Calculated properties

* Ni₁₁AsSi₄ (space group Ama2, no. 40), far pair: OFR2 density of states within about 0.4 eV of the Fermi level 0.680 states/eV per atom
* InAuTe₂ (space group I4̄2m, no. 121), (001) face, 20.7 Å film: LDA calculated smallest direct gap 1.237 eV
* Ni₃RuY₄ (space group P4/mmm, no. 123), neutral Ni vacancy defect (Vac(Ni)) (site 1 of 2), 32-atom cell: HSE06 density of states within about 0.4 eV of the Fermi level 0.468 states/eV per atom
* Ti₃Nb₂C₅ (space group R3̄m, no. 166): HSE06 density of states within about 0.4 eV of the Fermi level 0.235 states/eV per atom
* CuTi₆Te₂, slab model of the (101̄0) surface, about 12 Å thick (on the ordered crystal's own axes): mBEEF (remark: doubtful: the cells may be in different spin or electronic states, so their differences needn't come from the stated change) work function 3.77 eV
* L12 Cu₃Pt: r2SCAN volume 12.5 Å³ per atom
* Al₅Co₆Ti (space group Cmmm, no. 65): HSE12s density of states within about 0.4 eV of the Fermi level 0.398 states/eV per atom
* ordered InP₀.₃₇₅As₀.₆₂₅ (space group R3m, no. 160): HSE12s calculated widest gap near the Fermi level 0.666 eV, calculated gap between filled and empty levels 0.666 eV
* GeO2 (space group Pnma), (100) surface, 4.8 Å film: GW (G0W0@r2SCAN) calculated band gap 6.14 eV; vs measured: bulk GeO2 (amorphous): optical gap 5.6 eV (absorption edge, fused glass)
* BiSb₃SeTe₅ (space group Cm, no. 8), freestanding sheet, 2 layers: LDA electron effective mass 0.09 electron masses
* Ag₂PdY₃ (space group P3̄m1, no. 164), (112̄0) face, 10.0 Å film: r2SCAN+SOC work function 3.25 eV
* Sc2PBi (space group R-3m), neutral H interstitial, 28-atom cell, from the pure elements: HSE06 (remark: doubtful: it includes the strain energy of another functional's geometry) formation energy 0.72 eV
* Pt₄Rh₅ (space group I4/mmm, no. 139), (001) face, 5.8 Å film: PBEsol surface energy 2.54 J/m²
* RuB, (11-20) film, about 7 Å thick, with Co for the outermost Ru: HSE06 magnetic moment 0.19 μB per atom
* Ni₂CoSb (space group P4/mmm, no. 123), substitutional Pb impurity at the Sb site (Pb(Sb)), 1 in 8: PBEsol density of states within about 0.4 eV of the Fermi level 0.965 states/eV per atom
* ordered Cd₀.₈₇₅Zn₀.₁₂₅Se₀.₁₂₅Te₀.₈₇₅ (space group R3m, no. 160), neutral Cd vacancy defect (Vac(Cd)) (site 3 of 7), 48-atom cell, from the pure elements: PBEsol formation energy 2.34 eV
* CrCaNaH₆ (space group F4̄3m, no. 216), neutral Cr vacancy defect (Vac(Cr)), 36-atom cell: rMS-RPBEl net spin moment of the cell 8 μB, largest spin moment on one atom 2.678 μB
* CaH2F4 (space group Fddd): PET-MAD-S 1.6 (machine-learned potential) formation energy -2.81 eV per atom
* WHfBaN₄ (space group P2₁/m, no. 11), (110) face, 7.9 Å film: HSE06 mean distance to the nearest neighbour 1.997 Å, distance between the film's outermost nuclei 7.586 Å, shortest distance between two atoms 1.803 Å
* Mo₁₁Ti (space group Cmmm, no. 65): MACE-MPA-0 (machine-learned potential) shear modulus (Hill average) 106.0 GPa, Young's modulus (Hill average) 283.8 GPa, Poisson's ratio (Hill average) 0.339, longitudinal speed of sound in a polycrystal 6.691 km/s, transverse speed of sound in a polycrystal 3.301 km/s, elastic Debye temperature 440.6 K
* ordered Hg₀.₅Zn₀.₅Se (space group Cm, no. 8), (010) face, 4.1 Å film: r2SCAN ionization energy 5.77 eV
* silver tetrathioarsenate (space group I4̄2m, no. 121), (100) face, 5.6 Å film: r2SCAN ionization energy 6.01 eV
* GaCuNiRh (space group F4̄3m, no. 216), (110) face, 10.2 Å film: HSE06 calculated band gap 0.00 eV
* ordered W₀.₇₅Mo₀.₂₅Ge₀.₅Si₁.₅ (space group C2/m, no. 12), substitutional Al impurity at the Si site (Al(Si)) (next to 3 Mo, 5 Si and 2 W), 1 in 18: r2SCAN lattice constant a 8.565 Å, lattice constant b 3.235 Å, lattice constant c 12.56 Å, mean distance from the doped site to its 10 nearest neighbours 2.648 Å, change in volume per atom 0.410 %